{"formula": "AuIn₃Li₂Pt₂Zr₃", "sg": "I4̄m2, #119", "case": "(101) surface", "xc": "r²SCAN", "remark": "may be polar", "surface formation energy [J m-2]": 1.63}
{"formula": "MoSeTe", "sg": "P6₃mc, #186", "xc": "r²SCAN+rVV10", "enthalpy of formation [eV atom⁻¹]": -0.51}